formula; symmetry; case; theory; remark; result
rhombohedral MgSc₄Ag₂Zn; R3̄m, No. 166; substitutional Pb on the Mg site, 1 in 4; BLYP; -; density of states within about 0.4 eV of the Fermi level 1.102 states/eV per atom
triclinic Au₅Ag₄Zn₄; P1̄, No. 2; neutral Ag on the Au site (next to 3 Ag, 4 Au and 5 Zn), 26-atom cell; r2SCAN+SOC; doubtful; density of states within about 0.4 eV of the Fermi level 0.297 states/eV per atom
Mo3VS6Se2; Cm; neutral S vacancy (site 6 of 6), 24-atom cell, from the pure elements; mBEEF; doubtful: it includes the strain energy of another functional's geometry; defect formation energy 2.36 eV
Sn3Se4; C2/m; (110) surface, 7.6 Å film; DFT (LDA); doubtful: it includes the strain energy of another functional's geometry; surface energy 0.51 J/m2
orthorhombic WSSe; Pnma, No. 62; 2D form, 2 layers; rev-vdW-DF2; doubtful; mean electron mass 0.62 m_e
rhombohedral NbSeTe; R3m, No. 160; -; r2SCAN+SOC; -; "density of states within about 0.2 eV of the Fermi level 0.946 states/eV per atom; mean Fermi velocity 2.183 10⁵ m/s"
rhombohedral Mg₂Au₄CuSn; R3̄m, No. 166; (101̄0) facet, 5.3 Å film; DFT-r2SCAN; -; work function 4.55 eV
tetragonal ZrTi₂AgN; P4/mmm, No. 123; -; DFT (LDA); -; density of states within about 0.4 eV of the Fermi level 0.833 states/eV per atom
tetragonal YTi₂Ga₂; I4/mmm, No. 139; (100) facet, 8.0 Å film; SCAN+rVV10; -; "density of states within about 0.2 eV of the Fermi level 0.753 states/eV per atom; spin polarisation near the Fermi level 24.13 %; largest spin moment on one atom 1.252 μB"
tetragonal KNaWO₂F₄; P4/nmm, No. 129; substitutional N on the O site (site 1 of 2), 12.5% N; DFT-r2SCAN; -; "net spin moment of the cell 1 μB; largest spin moment on one atom 0.515 μB"
tetragonal Sr₄Zn; I4/mmm, No. 139; neutral interstitial O atom, 25-atom cell; HSE12s; -; density of states within about 0.4 eV of the Fermi level 0.916 states/eV per atom
cubic NpAl₃; Pm3̄m, No. 221; neutral vacancy on the Np sublattice, 32-atom cell; DFT-PBEsol; doubtful: the moment doesn't fit the electron count, so bands are partly filled on this k-mesh; "net spin moment of the cell 4.59 μB; largest spin moment on one atom 3.496 μB"